Task: estimate the HSE06 result for PbCd3S4 (space group Pm).
Answer: calculated largest energy gap near the Fermi level 1.801 eV and calculated energy of the lowest unoccupied state relative to the highest occupied state 1.801 eV

Task: estimate the HSE06 result for the (001) surface of Ti2Nb (space group I4/mmm) (film 8.7 angstroms in thickness) (remark: doubtful: it includes the strain energy of another functional's geometry).
Answer: surface energy γ 1.62 J/m²